Calculated properties

At the ωB97M-V//r2SCAN+rVV10 level, the reaction F* + Hf(NMe2)4 → NMe2* + HfF(NMe2)3 (Hf(NMe2)4 = tetrakis(dimethylamido)hafnium) on amorphous Si₃N₄ with 4.3 × 10¹⁴ F/cm² and 4.3 × 10¹⁴ NH/cm² (slab cell with a surface area of 1.16 nm²) (remark: not checked against measurements; its edge-sharing tetrahedra may be unusually reactive; one patch of a glass that a learned potential made; the gaseous product is hardly bound there; the slab has a lower form) shows a reaction energy before product desorption, relative to the separated reactants of -0.68 eV.
At the HISS level, a Moᵢ center in monoclinic hafnium oxide (μ_tot(q = -3) = 1 μB, μ_tot(q = -4) = 0 μB) (remark: one charge is never the lowest (negative U); such values missed their lab check) shows a Franck–Condon relaxation energy in charge state -3 after a vertical transition from charge state -4 of 1.04 eV, a Huang–Rhys factor S for relaxation in charge state -3 from the geometry of charge state -4 of 46, an effective mode energy in charge state -3, one-dimensional -3/-4 configuration coordinate of 18 meV, a Franck–Condon relaxation energy in charge state -4 after a vertical transition from charge state -3 of 1.11 eV, a Huang–Rhys factor S for relaxation in charge state -4 from the geometry of charge state -3 of 51 and an effective mode energy in charge state -4, one-dimensional -3/-4 configuration coordinate of 18 meV.